DFT results

[PBEsol+SOC] K2HfTeO6 in Fm-3m, neutral Hf vacancy, 40-atom cell (remark: doubtful: the moment doesn't fit the electron count, so bands are partly filled on this k-mesh): net magnetic moment of the simulation cell (spin only) = 2.676 μB, maximum local spin moment = 0.246 μB, magnitude of the largest atomic orbital magnetic moment = 0.004 μB
[LDA+U] cation-ordered rocksalt trilithium niobate, lead substituting for lithium (Pb_Li), 1-in-12 replacement: net magnetic moment of the simulation cell (spin only) = 0.958 μB, maximum local spin moment = 0.303 μB
[r2SCAN+rVV10] Si₂N₂O (disilicon dinitride oxide) in Cmc2₁, copper substituting for silicon (Cu_Si), 1-in-16 replacement (remark: doubtful: the cell isn't fully relaxed): net magnetic moment of the simulation cell (spin only) = 3 μB, maximum local spin moment = 0.963 μB
[vdW-DF-C09] lanthanum stannate pyrochlore, rhodium substituting for tin (Rh_Sn), 1-in-8 replacement: net magnetic moment of the simulation cell (spin only) = 1 μB, maximum local spin moment = 0.605 μB
[GGA-PBEsol] Ru₃Ir₂Co₅ in P3m1, iron substituting for cobalt (Fe_Co) (site 1 of 5), 20% Fe substitution (remark: doubtful): net magnetic moment of the simulation cell (spin only) = 9.188 μB
[GGA-PBEsol] MgZnSiO4 in Cm, Ga substituting for Si (site 1 of 2), 1 in 4: net magnetic moment of the simulation cell (spin only) = 1 μB, maximum local spin moment = 0.372 μB
[HSE] Ba₃CaIr₂O₉ in P3̄m1, neutral vacancy on the barium sublattice (V_Ba) (site 2 of 2), supercell size: 30 atoms (remark: doubtful): net magnetic moment of the simulation cell (spin only) = 4 μB, maximum local spin moment = 1.473 μB
[r²SCAN] Cu₂HgSiSe₄ in Pmn2₁, iron substituting for copper (Fe_Cu), 1-in-8 replacement: net magnetic moment of the simulation cell (spin only) = 3.074 μB, maximum local spin moment = 2.886 μB
[LDA] 2H-YCuO2 in P63/mmc, Pb substituting for Y, 1 in 8 (remark: doubtful): net magnetic moment of the simulation cell (spin only) = 0.114 μB, maximum local spin moment = 0.022 μB
[LDA] HgZn₃S₃Te in R3m, neutral vacancy on the zinc sublattice (V_Zn) (site 2 of 3), supercell size: 32 atoms: net magnetic moment of the simulation cell (spin only) = 0.002 μB, maximum local spin moment = 0.000 μB
[SOGGA11] Ca₂In₄O₇N in P1, pair in the far arrangement: net magnetic moment of the simulation cell (spin only) = 2 μB, maximum local spin moment = 0.471 μB
[r2SCAN+rVV10] HfS3 in P21/m, Ru substituting for S (site 2 of 3), 4.17% Ru: net magnetic moment of the simulation cell (spin only) = 2 μB, maximum local spin moment = 1.238 μB